Formula & Space group & Theory & Speed of sound (shear waves, polycrystal) [km/s] & Debye temperature from elastic constants [K] \\
\hline
Co5 Cu2 & R3̄m, #166 & DFT (PBEsol) & 3.214 & 485.8 \\
Hf3TiSe8 & P1 & SevenNet-l3i5+D3(BJ) (machine-learned potential) & 1.871 & 224.4 \\